Computed values

We ran HSE06 ΔSCF on r²SCAN+rVV10 geometries on a surface C atom (bonded to 3 H, and to O of the adsorbate; 0.1 Å below the adsorbate-free surface's top heavy atom) beside reacted H2O2 (split into OH (on Si) and CH4O (with CH3 from the slab, with no bond to the surface)) on amorphous SiO₂ with a surface Si-CH₃ density of 4.1 nm⁻² (coverage 0.69 per nm²) (remark: its lab check passed, but had no case like this; one small patch, and a learned potential made the glass; other products may be lower) and found that its C 1s XPS binding energy referred to the vacuum level of the surface before adsorption and calibrated to a single measured peak is 291.52 eV.